Calculated properties

The arsenic–vacancy complex (As_Si–V_Si) in diamond cubic Si (charge 0, spin 1/2, about Cs symmetry, nucleus: Si with 3 Si at 2.36 to 2.49 Å, 3.66 Å from the atom with the most spin, mean of 2 alike) was studied in r2SCAN on HSE06 geometries, where its atomic spin population (Voronoi partitioning) equals 0.023 electrons.